According to r2SCAN with spin-orbit coupling, MgCdTe2 [R3m, rhombohedral] has an overall uniaxial spin fraction at the conduction band minimum in r²SCAN of 50 % and a valence-band-edge valley splitting calculated with r²SCAN of 0.000 meV.